{"formula": "TaWMo2", "case": "(010) film, about 9 Å thick (on the ordered crystal's own axes)", "xc": "PBEsol", "electronic density of states near the Fermi level (within about 0.2 eV) [states/eV per atom]": 0.716}
{"formula": "orthorhombic ZrNb2C2 (100)", "sg": "No. 71", "case": "6.4 Å film", "xc": "PBEsol", "electronic density of states near the Fermi level (within about 0.2 eV) [states/eV per atom]": 0.541}